Calculated properties

* alpha-quartz SiO2 (P3221), interstitial O, charge -1, C1 symmetry: PBEsol at r2SCAN's lattice bond length O-Si (the shortest at the defect) 1.712 Å
* aqueous cleavage of the Si-O bond of Si(SiH3)3-OH (a cluster model of silicon) by HF2⁻, 1 M etchant, 3 more waters treated explicitly, associative channel: r2SCAN-D4/SMD//B3LYP-D4 (remark: this method missed its lab check) Gibbs energy of the reactant complex relative to the separated reactants (25 °C) 14.4 kJ/mol, Gibbs energy of the first transition state relative to the separated reactants (Si-F forms and 2 H transfers, 25 °C) 49.7 kJ/mol, Gibbs energy of the intermediate relative to the separated reactants (adduct, 25 °C) 42.6 kJ/mol, Gibbs energy of the product complex relative to the separated reactants (25 °C) 6.9 kJ/mol
* tetragonal (P42/nmc) ZrO2 with Ga on 3.12% of the cation sites and Ta on 3.12% of the cation sites, stress-free, one quasi-random Zr30GaTaO64 cell: LDA (remark: not checked against measurements) shortest edge of the pseudocubic cell 5.022 Å, middle edge of the pseudocubic cell 5.028 Å, longest edge of the pseudocubic cell 5.110 Å
* gas-phase dissociation BMe2Et⁺ → BMeEt⁺ + CH3: ωB97M-V//ωB97X-D3(BJ) (remark: not checked against measurements) dissociation energy at 0 K 0.97 eV
* Cl-adsorbed Cu(110) (θ = 8.4 Cl/nm², initially adsorbate-free surface), reaction HCl(g) → Cl(surface) + 1/2 H2(g), 0.72 nm^2 surface supercell: r2SCAN+rVV10 (remark: this method missed its lab check) mean reaction energy (from zero up to this coverage) -1.37 eV
* gas-phase reaction Ta(tBu)F4 → TaF4 + tBu: a collision-limit estimate on ωB97M(2)//PBE0-D3(BJ) (remark: not checked against measurements) log10 of an upper bound on the high-pressure rate constant in s⁻¹ (200 °C) -9.0, log10 of an upper bound on the high-pressure rate constant in s⁻¹ (300 °C) -4.0, log10 of an upper bound on the high-pressure rate constant in s⁻¹ (400 °C) -0.5
* pristine W(110), reaction Mo(MeCp)(CO)2(NO) → Mo(MeCp)(CO)(NO)* + CO* (Mo(MeCp)(CO)2(NO) = dicarbonyl(methylcyclopentadienyl)(nitrosyl)molybdenum) at a full inhibitor layer of acetic acid (bound by AcOH → C2H3O2* + ½ H2; 7.4 per nm²), less one molecule per cell,, 1.48 nm² supercell, gas pressure 10 Pa: transition-state theory on optB88-vdW//r2SCAN+rVV10 (remark: not checked against measurements; from a constrained structure, not a true saddle; other bonds change too; the inhibitors move aside, over an unknown barrier; the top may be a constrained point on the way into the layer; with estimated vibrations) log10 of the rate constant of the reaction from the adsorbed state in s⁻¹ (250 °C) -17.5
* gaseous Te(OEt)2, name: diethoxotellurium: ωB97M-V//ωB97X-D3(BJ) Te 5p share of the extra electron's orbital in the relaxed anion 90 %, O 2p share of the extra electron's orbital in the relaxed anion 6 %, root-mean-square radius of the extra electron's orbital in the relaxed anion 1.7 Å